Calculated properties

Within HSE, interstitial F in a stack of monoclinic ZrO2(010) between TiN(001) electrodes with 5.5 more O per nm² (10.8 Å from the electrode's outer plane at interface 1, in the monoclinic ZrO2, 9.2×10¹³ per cm²) (remark: one site in one model; only one void was searched; not checked against measurements) is found to have a defect formation energy at the electrode Fermi level, referenced to F2 molecules of -2.08 eV.